With r²SCAN, we obtain for Zr2CoNi (Amm2) a net moment of 0.0 μB/atom.
Calculations on PtNi6Ca3B2 (R-3m) with r²SCAN yield a width of hyperbolic range of 0.00 eV and a mean interband ε2 from 800 to 2500 nm of 49.
With r²SCAN+rVV10, we obtain for AuPuBr6 (C2/m) an electron density of states mass of 8.5 m_e, an effective density of conduction states at 300 K of 6.2e+20 per cm³, a distance to the next conduction band of its spin of 0.00 eV, a hole mass of 1.5 m_e, a hole density of states mass of 3.4 m_e and an effective density of valence states at 300 K of 1.6e+20 per cm³.
With HSE06, we obtain for Cu2Mn3TiP6O24 (P1) a sizes of the largest moments within atomic spheres (Mn) of 3.29 μB and a sizes of the largest moments within atomic spheres (Cu) of 0.81 μB.
With HSE06, we obtain for KMgCrF6 (P-31c) a sizes of the largest moments within atomic spheres (Cr) of 2.44 μB.
Calculations on Ti2CSb (P63/mmc) with r²SCAN yield a nearest neighbours (Ti–C) of 2.16 Å and a nearest neighbours (Ti–Sb) of 2.89 Å.
With r²SCAN, we obtain for MgHfPdCu (F-43m) an interband ε2 (0.5 eV) of 108, an interband ε2 (0.75 eV) of 40, an interband ε2 (1 eV) of 20, an interband ε2 (1.25 eV) of 12, an interband ε2 (1.5 eV) of 9.0 and an interband ε2 (2 eV) of 6.2.
Calculations on orthorhombic lithium hexafluorovanadate(III) with r²SCAN+U yield an energy above hull of 0.0 meV/atom and a density of 3.07 g/cm³.